{"formula": "rutile GeO2", "sg": "P42/mnm", "case": "Al on Ge's site", "xc": "DD-RSH-CAM", "closest aluminum–oxygen distance, charge state +1 [Å]": 1.77, "Δr(Al) from the lattice site, q = +1 [Å]": 0.27, "closest aluminum–oxygen distance, charge state 0 [Å]": 1.82, "Δr(Al) from the lattice site, q = 0 [Å]": 0.11, "closest aluminum–oxygen distance, charge state -1 [Å]": 1.89, "Δr(Al) from the lattice site, q = -1 [Å]": 0.00}
{"formula": "Dy2O3", "sg": "Ia-3", "case": "interstitial Al", "xc": "r2SCAN meta-GGA", "closest aluminum–oxygen distance, charge state +3 [Å]": 1.75}
{"formula": "ferroelectric orthorhombic HfO2", "case": "Hf-site Al", "xc": "r2SCAN meta-GGA", "closest aluminum–oxygen distance, charge state +1 [Å]": 1.83, "Δr(Al) from the lattice site, q = +1 [Å]": 0.43}
{"formula": "C-type O3Y2", "case": "Al interstitial", "xc": "r2SCAN meta-GGA", "remark": "this charge state isn't settled", "closest aluminum–oxygen distance, charge state +2 [Å]": 1.74, "closest aluminum–oxygen distance, charge state 0 [Å]": 1.86, "closest aluminum–oxygen distance, charge state -1 [Å]": 1.82}
{"formula": "low quartz (O2Si)", "case": "Si-site Al", "xc": "DD-RSH-CAM", "closest aluminum–oxygen distance, charge state +3 [Å]": 1.63, "Δr(Al) from the lattice site, q = +3 [Å]": 0.34, "closest aluminum–oxygen distance, charge state +1 [Å]": 1.64, "Δr(Al) from the lattice site, q = +1 [Å]": 0.12, "closest aluminum–oxygen distance, charge state 0 [Å]": 1.67, "Δr(Al) from the lattice site, q = 0 [Å]": 0.24}
{"formula": "alpha-Ga2O3", "sg": "R-3c, no. 167", "case": "Al interstitial", "xc": "r2SCAN meta-GGA", "closest aluminum–oxygen distance, charge state +3 [Å]": 1.89}
{"formula": "GaInO4Zn", "sg": "R3m, no. 160", "case": "Ga-site Al", "xc": "r2SCAN meta-GGA", "closest aluminum–oxygen distance, charge state 0 [Å]": 1.84, "Δr(Al) from the lattice site, q = 0 [Å]": 0.01}
{"formula": "hexagonal La2O3", "sg": "P-3m1, no. 164", "case": "Al interstitial", "xc": "HSE06 hybrid DFT", "remark": "this charge state isn't settled", "closest aluminum–oxygen distance, charge state +3 [Å]": 1.75, "closest aluminum–oxygen distance, charge state +1 [Å]": 1.82}
{"formula": "tetragonal PbTiO3", "sg": "P4mm", "case": "Al on Pb's site", "xc": "r2SCAN meta-GGA", "closest aluminum–oxygen distance, charge state +1 [Å]": 1.80, "Δr(Al) from the lattice site, q = +1 [Å]": 1.30, "closest aluminum–oxygen distance, charge state 0 [Å]": 1.80, "Δr(Al) from the lattice site, q = 0 [Å]": 1.32}
{"formula": "cubic SrTiO3", "sg": "Pm-3m", "case": "Al on Ti's site", "xc": "r2SCAN meta-GGA", "remark": "this charge state isn't settled", "closest aluminum–oxygen distance, charge state +1 [Å]": 1.80, "Δr(Al) from the lattice site, q = +1 [Å]": 0.24}
{"formula": "bixbyite In2O3", "sg": "Ia-3", "case": "Al on In's site, on the 8a site with 6 O neighbours at a mean 2.18 Å", "xc": "r2SCAN meta-GGA", "closest aluminum–oxygen distance, charge state +2 [Å]": 1.84, "Δr(Al) from the lattice site, q = +2 [Å]": 0.22, "closest aluminum–oxygen distance, charge state +1 [Å]": 1.92, "Δr(Al) from the lattice site, q = +1 [Å]": 0.09, "closest aluminum–oxygen distance, charge state 0 [Å]": 1.98, "Δr(Al) from the lattice site, q = 0 [Å]": 0.00}
{"formula": "WO3", "sg": "P21/c", "case": "Al on W's site", "xc": "r2SCAN meta-GGA", "remark": "this charge state isn't settled", "closest aluminum–oxygen distance, charge state +2 [Å]": 1.72, "Δr(Al) from the lattice site, q = +2 [Å]": 0.81, "closest aluminum–oxygen distance, charge state +1 [Å]": 1.74, "Δr(Al) from the lattice site, q = +1 [Å]": 0.70, "closest aluminum–oxygen distance, charge state 0 [Å]": 1.76, "Δr(Al) from the lattice site, q = 0 [Å]": 0.52}